Computed values

Task: estimate the r²SCAN result for Pb₃RuO₇ (space group Cmmm, #65).
Answer: total DOS at the Fermi energy calculated with SOC 0.18 per eV per atom

Q: What does r2SCAN+rVV10 give for SrAgAs (space group I4₁md, #109)?
A: The Ag 4d PDOS per atom integrated over occupied states is 9.8, the centroid of the occupied Ag 4d PDOS (EF = 0) is -5.34 eV, the As 4s PDOS per atom integrated over occupied states is 1.8, the centroid of the occupied As 4s PDOS (EF = 0) is -10.97 eV, the As 4p PDOS per atom integrated over occupied states is 4.6 and the centroid of the occupied As 4p PDOS (EF = 0) is -2.53 eV.

Task: estimate the r²SCAN result for Y₂WMnSi₂C (space group Cm, #8).
Answer: carbon electric field gradient (Vzz) -2.95 ×10²¹ V/m² and ηQ(C) 0.42

Q: What does r2SCAN+rVV10 give for RbScI4 (space group C2/c)?
A: The calculated minimum vertical gap between the valence and conduction bands is 2.64 eV and the calculated electronic band gap Eg with SOC included is 2.32 eV.